With HISS, we obtain for interstitial Ni in monoclinic HfO2 (space group P21/c) (net spin 1 μB at charge +3 and 0 μB at charge +2) (remark: such values missed their lab check) a Franck–Condon shift dFC in charge state +3, from the geometry of charge state +2 of 0.88 eV, a Huang–Rhys S of the final charge state +3 after a vertical transition at the geometry of charge state +2 of 22, an effective vibrational quantum ħΩ at charge +3 along the generalized coordinate Q between charge states +3 and +2 of 32 meV, a Franck–Condon shift dFC in charge state +2, from the geometry of charge state +3 of 0.97 eV, a Huang–Rhys S of the final charge state +2 after a vertical transition at the geometry of charge state +3 of 23 and an effective vibrational quantum ħΩ at charge +2 along the generalized coordinate Q between charge states +3 and +2 of 35 meV.

Calculations on the reaction Rh(C2H4)2(acac)* → Rh(CH3C(O)CHC(CH2)O)(C2H4)2* + H* on Rh(211) precovered with 1.7 acac per nm² (1.78 nm² cell, acac: acetylacetonate) with optB88-vdW//rev-vdW-DF2 (remark: the same calculation in rev-vdW-DF2 missed its lab check on clean surfaces' barriers; any barrier to entering the layer is left out) yield a TS energy vs. gas-phase reactant of -0.79 eV.

Calculations on the recoil ejection of O from the surface of amorphous Si2N2O with 1.7 NH2, 3.4 OH and 3.4 NH per 100 Å² (PKA: O with 2 O–Si bonds to the surface, depth from topmost atom: 2.79 Å, E_PKA = 17.06 eV, direction: outward normal, cell: 1.18 nm², temperature: 0 K, one trajectory) with r2SCAN molecular dynamics (remark: a learned potential made the glass) yield a restoring force F acting on the recoiling O atom at 3.79 fs of 3.84 eV/Å, a restoring force F acting on the recoiling O atom at 7.83 fs of 8.67 eV/Å, a restoring force F acting on the recoiling O atom at 11.72 fs of 10.31 eV/Å, a restoring force F acting on the recoiling O atom at 17.81 fs of 4.77 eV/Å, a restoring force F acting on the recoiling O atom at 25.45 fs of 1.40 eV/Å and a restoring force F acting on the recoiling O atom at 33.88 fs of 0.98 eV/Å.

Calculations on the Ruddlesden-Popper phase Sr5Ti4O13 with 1 Zr substituted for Ti in a cell of 2 formula units (stress-free, space group P1, the ideal Ruddlesden-Popper cell's axes a ≤ b, single domain at 0 K and fixed strain) with PBEsol (remark: the same calculation in r2SCAN+rVV10 missed its lab check; functionals disagree on whether it's polar; seems to include a switch that may be irreversible; the cell is polar, so this may be a frozen ferroelectric's response) yield an effective dielectric constant along the b axis over a ±1 MV/cm field range of 166, a polarization change ΔP along b under a field of 1 MV/cm applied in the stiffer sense of 11.69 μC/cm², a b-axis energy storage density (ESD) at 1 MV/cm in the stiffer sense of 4.61 J/cm³, a P_ind along b at 1 MV/cm (softer field polarity) of 17.62 μC/cm² and a b-axis energy storage density (ESD) at 1 MV/cm in the softer sense of 4.60 J/cm³.

With LAK on r2SCAN geometries, we obtain for Al-site-doped AlP (F-43m) with 7.6×10²⁰ C atoms per cm³ (3.12% of that sublattice) (neutral dopants in a periodic supercell, undoped r2SCAN lattice parameters, without SOC) (remark: not checked against measurements) a computed mean height above the valence band edge of the minority-spin impurity band in the forbidden gap of 2.13 eV, a computed minimum energy E_min of the impurity-derived minority-spin gap states (vs. VBM) of 1.86 eV, a computed highest energy of the dopant-induced gap band in the minority spin channel with respect to the VBM of 2.21 eV, an occupation of the minority-spin impurity band in the band gap of 2 %, a C-projected weight of the in-gap impurity band (minority spin) of 22 % and a total projected weight on C's neighbors of the in-gap impurity states in the minority spin channel of 39 %.

With r²SCAN, we obtain for NbN (space group Fm-3m) (in compression along [111], other stresses relaxed) (remark: in r2SCAN the structure is unstable, or nearly so, even before it's strained) a min. Nb-N distance at max. stress (neighbors defined at zero strain) of 2.21 Å and a d_max(Nb–N) at peak stress over pairs that are neighbors at zero strain of 2.21 Å.

Calculations on the point defect Al_i in silicon carbodiimide nitride (space group Aea2, no. 41) with r2SCAN with HSE06 band edges (remark: a lower state may be missing; a charge may not be stable; an unsure finite-size correction; the carriers may be the host's own; the host's gap may be too narrow) yield a transition level (3-/4-) below Ec of 0.09 eV.

Calculations on the band of the O-H stretch of weakly hydrogen-bonded OH bonded to Si (the higher in wavenumber of 2 such; 2 modes per cell) at the reacting site before the step Ge-O-H* + HfCl4 → Ge-O-HfCl3* + HCl (earlier: GeCl4 binds at O-H and loses Cl as HCl, then H2O replaces the grafted group's Cl with OH, releasing HCl (three times)) on (101)-oriented alpha-cristobalite SiO2 with 4.9 Q3 Si-OH surface sites per nm² (1.6 nm² per periodic cell) with r2SCAN+rVV10 (remark: such values missed their lab check in r2SCAN+rVV10; rough for a hydrogen-bonded group) yield a 0→1 transition wavenumber (Morse oscillator estimate) of 3573 1/cm.

Calculations on the reaction Ir(CH2CHCH2)(CO)3* → Ir(CO)3* + CH2CHCH2* on Ir(111) precovered with 7.4 O per nm² (1.61 nm² cell) with rev-vdW-DF2 (remark: this method missed its lab check on clean surfaces' barriers; the barrier may be far too high, as the path may not begin at the reactant's lowest pose; a lower path, on which other bonds change too, may exist) yield a TS energy vs. gas-phase reactant of -0.97 eV and an ETS(covered) − ETS(clean), both relative to the gas phase of 2.37 eV.

Calculations on a metal with a share of the trapped electrons at an O vacancy holding one H (charge -1; with two electrons trapped on metals) in amorphous In2O3 with HSE06 on r2SCAN geometries (remark: such values missed their lab check, which had only other elements; a learned potential made the glass; most sites may ionize in a larger cell; some sites aren't minima in HSE06; some sites include a lasting rearrangement of the glass; most sites are probably less stable than at charge +1) yield an unsigned ¹¹⁵In QCC (C_Q), avg. of 17 In sites of 235 MHz, a ¹¹⁵In C_Q magnitude (min. of 17 In sites) of 86 MHz, a ¹¹⁵In C_Q magnitude (max. of 17 In sites) of 405 MHz, a spread (1 s.d.) in the absolute value of the nuclear quadrupole coupling constant C_Q of ¹¹⁵In among 17 sites where the atom is indium of 75 MHz, a ¹¹⁵In C_Q magnitude (mean of the 3 sites with 3 O neighbors) of 334 MHz and a ¹¹⁵In C_Q magnitude (mean of the 8 sites with 4 O neighbors) of 225 MHz.

Calculations on Mn on Ga's site next to Si on Ga's site in wurtzite GaN (space group P63mc) (charge 0, spin 5/2, about Cs symmetry, nucleus: Ga with 4 N at 1.91 to 1.96 Å, 3.18 Å from the atom with the most spin) with r2SCAN on HSE06 geometries (remark: the isotropic part lacks core polarization; in a test radical the isotropic part was over 25% off the all-electron value) yield an A_iso(⁶⁹Ga) of 10.2 MHz and an anisotropic part (A∥ − a_iso)/2 of the ⁶⁹Ga hyperfine interaction of 0.64 MHz.

Calculations on the association complex formed by SiH2ClCH3 and Al(CH3)3 in the gas phase before they exchange ligands to yield SiH2(CH3)2 and Al(CH3)2Cl (spin singlet) with ωB97X-D3(BJ) yield a ΔS(298 K, 1 bar) relative to separated reactants of -156.5 J/(mol K) and a Σq_Hirshfeld (atoms of reactant 1) of 0.22 e.

Calculations on the recoil ejection of AlF from the surface of fluorinated α-Al2O3(0001), with 15.3 bridging F per nm², then modified (O replaced by 2 F: 2.2 per nm²) (13.36 eV of recoil energy imparted along the outward normal to the entire AlF moiety, attached via 4 Al–F bonds with its Al lying 1.34 Å beneath the topmost atom, 1.37 nm² simulation cell, 0 K, single run) with r2SCAN molecular dynamics yield an ejection angle from the surface normal as the AlF2 clears the surface of 18 degrees, a parallel kinetic energy E∥ of AlF2 on clearing the surface of 0.21 eV, a kinetic part of the AlF2 rovibrational energy at escape of 1.22 eV, a substrate kinetic energy as AlF2 escapes from the surface of 1.07 eV and a largest slab-atom displacement at the moment the ejected AlF2 comes clear of 1.45 Å.

With DD-PBE0 on HSE06 geometries, we obtain for Co on Zr's site in monoclinic ZrO2 (space group P21/c) (charge -2, spin 3/2, about C1 symmetry, nucleus: O with 2 Zr at 1.99 to 2.01 Å and 1 Co at 2.16 Å, 2.16 Å from the atom with the most spin) a ¹⁷O Fermi contact term of -10.3 MHz, an anisotropic part b of the ¹⁷O hyperfine interaction (A∥ = a_iso + 2b) of -2.71 MHz, a nuclear quadrupole coupling constant of ¹⁷O of -0.40 MHz and a ∫(ρ↑ − ρ↓) dV over the atom's Voronoi cell of 0.041 electrons.

Calculations on MoO2F2(ads) → MoOF2(ads) + O(ads) on Mo(110) at a Zn precoverage of 14.3 nm⁻² (slab cell with a surface area of 1.12 nm²) with RPBE//rev-vdW-DF2 (remark: the barrier may be too high, as the path starts above the reactants' lowest state) yield a forward activation barrier from the adsorbed reactant of 1.37 eV and a TS energy vs. gas-phase reactant of 1.41 eV.

Calculations on the point defect Pb_Si in beta-silicon nitride (charge -1, spin 1/2, about Cs symmetry, nucleus: Si with 4 N at 1.66 to 1.76 Å, 3.22 Å from the atom with the most spin, mean of 2 alike) with HSE06 (remark: this charge is never the stable one; the isotropic part lacks core polarization) yield a ²⁹Si isotropic hyperfine coupling constant of 4.43 MHz and a silicon-29 dipolar hyperfine coupling constant (A∥ − A_iso)/2 of -1.16 MHz.